Ca4AgTiN2 (Amm2) by r2SCAN meta-GGA -> cell volume per atom 21.8 A^3/atom
Bi3S4 (C2/m, #12) by SCAN+rVV10 -> electronic density of states near the Fermi level (within about 0.2 eV) 0.264 states/eV per atom
LuNaSe2 (R-3m, #166), at the lattice parameters of NaGdSe2 by HSE06 hybrid DFT -> calculated lowest direct bandgap 3.732 eV
Al3BN3P (Cm, #8) by vdW-DF-C09 -> calculated bandgap energy 0.00 eV
SnTi (P63/mmc, #194) by vdW-DF-cx (remark: without LO-TO splitting) -> top zone-centre optical mode 271 1/cm
CdCsLuS3 (Cmcm, #63) by r2SCAN meta-GGA (remark: doubtful) -> effective mass of electrons 0.59 m₀
A15 CoV3, -3% uniaxial strain parallel to [001] by MEAM (force field) -> total energy per atom referenced to zero strain 6.017 meV/atom, uniaxial normal stress (compression negative) -5.002 GPa
Hg3Zn2S5 (R3m) by HSE06 hybrid DFT -> E_f -0.48 eV/atom
Cu3IrSc4 (P4/mmm, #123) by HSE06 hybrid DFT -> calculated bandgap energy 0.00 eV
Mo5Ni2Ru3 (Cm, #8) by PET-OMat-S (machine-learned potential) -> cell volume per atom 14.2 A^3/atom
AlAs3In2 (Cmcm, #63) by HSE06 hybrid DFT -> electronic density of states near the Fermi level (within about 0.4 eV) 0.376 states/eV per atom
BiCr2Te6 (P-31m, #162), ferromagnetic (11-20) planes stacked antiferromagnetically by DFT-LDA -> total magnetic moment per atom 0.00 μB/atom
BiCu2In3 (Fmm2, #42) by HSE06 hybrid DFT -> electronic density of states near the Fermi level (within about 0.2 eV) 0.352 states/eV per atom
BrCuEuS (P4/nmm, #129) by r²SCAN+SOC -> calculated bandgap energy 0.00 eV
TaNbC2 (P-3m1) by PET-MAD-S 1.6 (machine-learned potential) -> compression modulus 244 GPa
γ-O2Te, +2% uniaxial strain parallel to [001] by DFT (PBEsol) -> direction-averaged hole mass mh (harmonic mean) 3.530 m₀, median of the energy distribution of optical transitions 5.939 eV, total energy per atom referenced to zero strain 0.515 meV/atom, uniaxial normal stress (compression negative) 0.712 GPa